polar orthorhombic (Pca21) ZrO<sub>2</sub> with Ce on 12.5% of the cation sites (in-plane lattice fixed to the polar phase's (001) plane at 0% biaxial strain, most stable orientation of this phase, one Zr<sub>28</sub>Ce<sub>4</sub>O<sub>64</sub> special quasirandom structure) was studied in r2SCAN+rVV10, where its ECN(Ce) equals 6.8, its mean bond distance of Ce to its bonded neighbours equals 2.273 Å, its ECN(Zr) equals 6.7, its mean bond distance of Zr to its bonded neighbours equals 2.150 Å, its ECN(O) equals 3.4 and its mean bond distance of O to its bonded neighbours equals 2.160 Å.